Computed values

clean Ru(0001) surface, reaction Ti(NMe2)4 → C8H23N4Ti* + H* (by C-H scission; Ti(NMe2)4 = tetrakis(dimethylamido)titanium) at a full inhibitor layer of acetylacetone (enol) (bound by Hacac → C5H7O2* + ½ H2; 2.5 per nm²), 1.57 nm² cell, gas at 10 Pa by transition-state theory on rev-vdW-DF2//r²SCAN+rVV10 (remark: not checked against measurements; a product has no bond to the surface, and might desorb; assumes that the H is carried off; the inhibitors move aside, over an unknown barrier; with estimated vibrations) → log10 of the net rate per site in s⁻¹ at 150 °C, ignoring competing reactions -15.5, log10 of the net rate per site in s⁻¹ at 250 °C, ignoring competing reactions -13.9, log10 of the net rate per site in s⁻¹ at 350 °C, ignoring competing reactions -12.7
gas-phase dissociation Rh(acac)(chd)⁺ → Rh(acac)⁺ + chd, acac: acetylacetonato, chd: 1,3-cyclohexadiene by ωB97M-V//ωB97X-D3(BJ) (remark: not checked against measurements) → energy of dissociation at 0 K 2.97 eV
InGaZnO₄ (amorphous, low density, 4.75 g/cm³), O atom (bonded to 1 Ga and 2 Zn; 2.74 Å from the defect) at an O vacancy holding one H (charge -1; as H on metal; the missing O was bonded to 1 In and 3 Zn; nearest metals Zn at 1.7 Å, In at 2.0 Å, Zn at 2.3 Å, Zn at 3.1 Å and Zn at 3.2 Å) by LAK on r²SCAN geometries (remark: such values missed their lab check; a learned potential made the glass; it may ionize in a larger cell; metals trap two of the electrons, and in HSE06 such forms are almost never as stable as charge +1) → C_Q (e²qQ/h) of ¹⁷O 5.07 MHz
indium zinc oxide (amorphous, 1 In per 3 Zn), O atom (bonded to 2 In and 2 Zn; 2.89 Å from the defect) at an O vacancy (charge 0; the missing O was bonded to 2 In and 2 Zn; nearest metals Zn at 1.6 Å, Zn at 1.8 Å, In at 1.9 Å, In at 2.8 Å and Zn at 2.9 Å) by r²SCAN (remark: such values missed their lab check; a learned potential made the glass) → C_Q (e²qQ/h) of ¹⁷O -2.98 MHz, asymmetry parameter η of the electric field gradient tensor 0.82
zirconium-doped In₂O₃ (Ia-3) with [Zr_In] = 1.9×10²¹ cm⁻³ (6.25% of that sublattice), periodic array of neutral dopants, site beside 6 O, at the undoped r2SCAN lattice, site symmetry 2, no spin-orbit coupling by LAK on r²SCAN geometries (remark: not checked against measurements; another form is close in energy, and other methods may prefer it) → EF − EC (rigid-band approximation, undoped host at the same electron concentration) 1.654 eV, rigid-band density of states at the Fermi level of the undoped host at the same electron concentration 2.4e+21 per eV per cm³
reaction Rh(acac)(CO)* → Rh(acac)* + CO* on Al/Rh-terminated RhAl(110), acac: acetylacetonate by RPBE//rev-vdW-DF2 (remark: an earlier saddle may be higher) → reaction barrier measured from the adsorbed reactant 0.74 eV
intermediate in the aqueous cleavage of the Si-O bond of Si(OH)3-OTi(OH)3 (a cluster model of a silicate of Ti) by HF2⁻, 3 further explicit waters, etchant at 1 mol/L, associative path; at this point: adduct by ωB97M-V/SMD//B3LYP-D4 → Wiberg bond index of the Si–O bond to the leaving group 0.68, net atomic charge of the silicon centre from intrinsic atomic orbitals 1.90 e, IAO charge on the leaving O -0.87 e, WBI of the newly formed Si–F bond 0.46
silanol-terminated SiO₂(101) in the α-cristobalite structure, αOH = 4.9 OH/nm² (single silanols only), reaction O-H* + MoCl5 → O-MoCl4* + HCl (first ligand exchange), 1.63 nm² cell by transition-state theory on HSE06-D3(BJ)//r²SCAN+rVV10 (remark: r2SCAN+rVV10 missed its lab check on barriers) → log10 of the rate constant in s⁻¹ from the adsorbed state at 400 °C 8.2